Calculated properties

Calculations on AlIn2P2As (space group Cm) with r²SCAN+D3(BJ) (remark: doubtful: it includes the strain energy of another functional's geometry) yield a ΔHf of -0.44 eV/atom.

With HSEsol, we obtain for a (11-20)-oriented surface of GaAlNP (space group P3m1) (8.7 Å film) a calculated min. direct gap of 1.593 eV.